First-principles data

Al7P2As5 [Imm2, no. 44], neutral missing As atom (VAs) (site 3 of 3), 28-atom cell
functional: DFT-LDA
remark: doubtful: the moment doesn't fit the electron count, so bands are partly filled on this k-mesh
net spin magnetic moment per cell: 0.513 μB
largest single-site spin moment (m_max): 0.134 μB

Ag4Cl3Br [I-42m, no. 121], Te incorporated on the Cl sublattice (TeCl) (site 2 of 2), 1 in 12
functional: BLYP+D3(BJ)
remark: doubtful
net spin magnetic moment per cell: 0.333 μB
largest single-site spin moment (m_max): 0.128 μB

Ca3UO6 [R-3], neutral H interstitial, 40-atom cell
functional: r2SCAN meta-GGA
net spin magnetic moment per cell: 1.001 μB
largest single-site spin moment (m_max): 0.735 μB

alpha-NiMoO4, W incorporated on the Mo sublattice (WMo) (site 1 of 2), 25% W
functional: vdW-DF
net spin magnetic moment per cell: 8 μB
largest single-site spin moment (m_max): 1.577 μB

Rb2CaBr4 [C2/m], Te substituting for Br (next to 2 Ca), 1 in 20
functional: r2SCAN+D3(BJ)-ATM
net spin magnetic moment per cell: 1 μB
largest single-site spin moment (m_max): 0.643 μB

chalcopyrite MgSiAs2, Sn incorporated on the As sublattice (SnAs), 12.5% Sn
functional: LMBJ
net spin magnetic moment per cell: 1 μB
largest single-site spin moment (m_max): 0.326 μB

Li2O [Fm-3m, no. 225], Si incorporated on the O sublattice (SiO), 1 in 16
functional: r2SCAN meta-GGA
net spin magnetic moment per cell: 2 μB
largest single-site spin moment (m_max): 0.505 μB

PuO2 [Fm-3m], Cl substituting for O, 1 in 16
functional: PBEsol+U
net spin magnetic moment per cell: 33 μB
largest single-site spin moment (m_max): 4.523 μB

RhAgP2O8 [C2/m, no. 12], neutral missing O atom (VO) (site 2 of 3), 36-atom cell
functional: HSE12s
net spin magnetic moment per cell: 2 μB
largest single-site spin moment (m_max): 0.624 μB

AcFI2, Te incorporated on the I sublattice (TeI) in a sheet, 1 in 18
functional: HISS
net spin magnetic moment per cell: 1 μB
largest single-site spin moment (m_max): 0.731 μB

CaMn2I6 [P-31m, no. 162], Te incorporated on the I sublattice (TeI), 1 in 18
functional: r2SCAN+rVV10
net spin magnetic moment per cell: 29 μB
largest single-site spin moment (m_max): 4.640 μB

Ba2WO5 [Pnma], Ru substituting for W, 1 in 4
functional: DFT (PBEsol)
net spin magnetic moment per cell: 2 μB
largest single-site spin moment (m_max): 0.962 μB

Ba2SnTe3 [P-1, no. 2], I incorporated on the Te sublattice (ITe) (5-fold site), 1 in 18
functional: r2SCAN meta-GGA
remark: doubtful
net spin magnetic moment per cell: 0.000 μB
largest single-site spin moment (m_max): 0.000 μB

AlSb, Fe incorporated on the Al sublattice (FeAl), 1 in 27
functional: r2SCAN+rVV10
net spin magnetic moment per cell: 5 μB
largest single-site spin moment (m_max): 3.620 μB

In3GaP2As2 [P-4m2, no. 115], Pb incorporated on the In sublattice (PbIn) (site 3 of 3), 1 in 12
functional: DD-r2SCANH
remark: doubtful
net spin magnetic moment per cell: 0.000 μB
largest single-site spin moment (m_max): 0.000 μB

Sc5Al3N8 [P-4, no. 81], neutral missing N atom (VN) (next to 2 Al and 2 Sc), 32-atom cell
functional: DFT (PBEsol)
remark: doubtful: the moment doesn't fit the electron count, so bands are partly filled on this k-mesh
net spin magnetic moment per cell: 0.722 μB
largest single-site spin moment (m_max): 0.061 μB